Computed values

crystal & symmetry & case & theory & remark & result \\
\hline
CdCu$_{2}$GeTe$_{3}$Se & #8 & - & GW (G0W0 from HSE06) & - & calculated minimum direct band gap 0.92 eV \\
Cs2AgAuCl6 & I4/mmm & - & GW (G0W0 from r2SCAN) & - & calculated minimum direct band gap 1.25 eV; calculated fundamental gap including spin–orbit effects 1.20 eV; calculated direct band gap with SOC 1.27 eV \\
calcium tantalum nitride Ca$_{4}$TaN$_{4}$ & #2 & - & hybrid DFT (HSE06) & - & calculated minimum direct band gap 0.97 eV; calculated fundamental gap including spin–orbit effects 0.96 eV \\
half-Heusler NiHoSb & - & on the r2SCAN structure & G0W0 from PBE & 4f levels left out & calculated minimum direct band gap 1.34 eV \\